Calculated properties

With r²SCAN with HSE06 band edges, we obtain for Se vacancy in Ag2Ga2SeS3 in C2 a no. of unpaired e⁻ (charge +2) of 0.00, a no. of unpaired e⁻ (charge 0) of 0.00, a no. of unpaired e⁻ (charge -1) of 1 and a no. of unpaired e⁻ (charge -2) of 0.00.
With r²SCAN+rVV10, we obtain for trigonal SiPF in P3m1, No. 156 a computed E_g (1L) of 2.86 eV and a computed minimum vertical band gap of the free-standing layer of 3.26 eV.
With r²SCAN, we obtain for the (110) surface of W3B2 in P4/mbm (ending in half a plane of B over W and, on the other side, ending in half a plane of B over W2B2) an average surface energy of 3.19 J/m2 and a mean tensile surface stress τ (in-plane average) of 4.4 N/m.
Calculations on rhombohedral MgCa4Se5 (10-110) in R-3m, No. 166 (outermost layer MgCa4Se5, subsurface MgCa4Se5, from the bulk band edges) with r²SCAN+rVV10 yield an IP of 4.94 eV.
Calculations on N on Te's site in MgCd2Te3 in Cc (site 4a at 0.38 0.42 0.13, in the growth that favours it most) with r²SCAN+rVV10 with HSE06 band edges yield a formation energy (charge +1, Fermi level at VBM) of 3.31 eV, a formation energy (charge 0, Fermi level at VBM) of 3.11 eV and a formation energy (charge -1, Fermi level at VBM) of 3.20 eV.
Calculations on Tm on Ag's site in Ag2BeSnS4 in I-4 (site 2c at 0 0.5 0.25) with r²SCAN with HSE06 band edges yield a non-4f unpaired-electron count for net charge +2 of 0.00, a non-4f unpaired-electron count for net charge +1 of 1 and a non-4f unpaired-electron count for net charge 0 of 0.00.
Calculations on cubic IrMnTiGe (111) in F-43m, No. 216 (outermost layer Mn, subsurface Ge, from the bulk band edges) with HSE yield a conduction band minimum below the vacuum level of 2.18 eV.
Calculations on the (101) surface of Ca4In2N in I41/amd (ending in Ca over CaN, Ca and In) with r²SCAN yield an isotropic surface stress f (tensile positive) of 0.7 N/m.
With r²SCAN with HSE06 band edges, we obtain for Pt vacancy in Ta2FePtSn2 in I-42d (in the growth that favours it most) (remark: further charges may be stable) a midgap formation energy of 2.62 eV.
Calculations on a complex of Sn-site Al and Sn-site Zn in rutile tin dioxide with r²SCAN (remark: the host may rearrange around Al_Sn–Zn_Sn(-1)) yield a (-/2-) level relative to the valence band maximum of 0.61 eV.
Calculations on Tb-site Mg in monoclinic terbium tantalate in C2/c, No. 15 with DD-RSH-CAM (remark: 4f levels left out) yield a (3+/2+) level relative to the valence band maximum of 1.76 eV, a (3+/2+) level's depth below the conduction band minimum of 5.21 eV, a (2+/-) level relative to the valence band maximum of 1.83 eV and a (2+/-) level's depth below the conduction band minimum of 5.14 eV.
With r²SCAN, we obtain for Sr3CoIrO6 in R-3c a net magnetization of 0.36 Bohr magnetons per atom.